{"formula": "parallel bilayer of H-WTe2 on SnS2 midway between AbC AbA and AbC BcB stacking", "case": "stacking notation starts at the bottom, capitals mark anions, common in-plane lattice imposed on the layers", "xc": "r2SCAN+rVV10", "remark": "not checked against measurements; rough, as the gap is nearly or fully closed", "energy relative to AbC AbA stacking [meV per unit cell]": 10.93, "spacing of the atomic planes bounding the van der Waals gap [Å]": 3.432, "potential step (top vacuum minus bottom vacuum) [mV]": 194.6}
{"formula": "transition state for protolytic elimination of HF from ZrF4 + HN(CH3)2 to form Zr(N(CH3)2)F3 in the gas phase", "case": "on the singlet surface", "xc": "ωB97X-D3(BJ)", "magnitude of the imaginary wavenumber [1/cm]": 175, "net charge of the first reactant fragment from Hirshfeld population analysis [e]": -0.15}